Computed values

With DFT-HSE06, we obtain for the Zn-Mg pair ($\mathrm{Zn_{Al}}$–$\mathrm{Mg_{Al}}$) in wurtzite AlN in P6$_3$mc, No. 186 (charge -1, spin 1/2, about Cs symmetry, nucleus: Al with 4 N at 1.85 to 1.91 Å, 2.97 Å from the atom with the most spin) a ²⁷Al quadrupolar coupling constant of -4.22 MHz, a η$_Q$ of 0.43, a local spin population from Voronoi analysis of -0.003 electrons, a p-orbital spin population in the atom's PAW sphere of -0.001 electrons and a N$_d$↑ − N$_d$↓ in the atom's PAW sphere of -0.001 electrons.